Computed values

We ran HSE on Li2Be2PBi (P4mm) and found that its lowest optical phonon at the zone centre (negative if imaginary) is 81.48 cm⁻¹.